Computed values

Formula, Space group, System, Theory, Remark, Result
low quartz (silicon dioxide), -, "Mg_Si-K_i associate, charge 0, spin 1/2, about C1 symmetry, nucleus: Si with 4 O at 1.59 to 1.66 Å, 3.65 Å from the atom with the most spin", HSE, "HSE06, which gave the structure, may spread the hole too far; the isotropic part lacks core polarization", smallest-magnitude principal value of the ²⁹Si hyperfine tensor 1.32 MHz; ²⁹Si hyperfine parameter A_2 (principal values ordered by magnitude) 7.10 MHz; ²⁹Si A-tensor eigenvalue of greatest magnitude 7.58 MHz
zinc blende GaN with Sr on 16.7% of the cation sites and Si on 16.7% of the cation sites, -, "stress-free, one quasi-random Ga32Sr8Si8N48 cell", r2SCAN+rVV10, not checked against measurements, unit-cell parameter a 4.601 Å
gaseous NbF5(thf), -, name: pentafluoro(tetrahydrofuran)niobium, ωB97M-V//ωB97X-D3(BJ), -, O 2p character of the orbital vacated on vertical ionization 59 %; H 1s character of the orbital vacated on vertical ionization 22 %; C 2p character of the orbital vacated on vertical ionization 14 %; √⟨r²⟩ of the orbital emptied upon vertical ionization 1.6 Å
Ga2O3 in the amorphous state, -, "O atom (bonded to 3 Ga; 2.79 Å from the defect) at interstitial H (charge +1; as a hydroxyl; nearest metals Ga at 2.5 Å, Ga at 2.5 Å, Ga at 2.8 Å, Ga at 2.9 Å and Ga at 3.2 Å)", r²SCAN, such values missed their lab check; a learned potential made the glass; includes a lasting rearrangement of the glass, ¹⁷O C_Q 4.86 MHz; quadrupolar asymmetry parameter η_Q 0.27
zinc-blende gallium(III) phosphide, "F-43m, #216", "point defect O_P, charge +1, C3v symmetry, local vibrational mode: the 2nd highest of 2 found about its light atoms, in a phonon gap", RPBE at r2SCAN's lattice, "its lab check passed, but had no case like this", "ω_harm (64-site cell, 1 k-point) 275 cm^-1"
amorphous In-Ga oxide (In:Ga = 1:5), -, "Ga atom (bonded to 4 O at 1.79 to 1.91 Å) (the lower in coupling of 2 such), defect-free, quenched sample 3", r²SCAN, such values missed their lab check; a learned potential made the glass, ⁷¹Ga quadrupolar coupling constant C_Q -14.3 MHz; quadrupolar asymmetry parameter η_Q 0.75
an extra Cl atom in amorphous W36Si14N50, -, "mean over cells, without zero-point energy", RPBE on rescaled r2SCAN geometries, "not checked against measurements; a cell of the glass isn't fully settled; the settled glass's own saddles weren't calculated, which makes the barrier unsure; leaves out a cell with no converged saddle; for H in metallic glasses such barriers are mostly above the measured ones; a learned potential made the glass", activation energy for permeation per atom relative to Cl2 gas 3.52 eV; diffusion activation energy E_D 3.90 eV
a-InGaZnO4 obtained at a quenching rate of 3 K ps⁻¹, -, "O atom (bonded to 1 Ga and 3 Zn; 3.62 Å from the defect) at interstitial H (charge -1; as a hydroxyl; nearest metals Ga at 2.4 Å, Ga at 2.4 Å, Zn at 2.6 Å, Ga at 3.2 Å and Ga at 3.3 Å)", HSE06 on r2SCAN geometries, "such values missed their lab check; a learned potential made the glass; it may ionize in a larger cell; metals trap two of the electrons, and in HSE06 such forms are almost never as stable as charge +1", ¹⁷O C_Q -3.07 MHz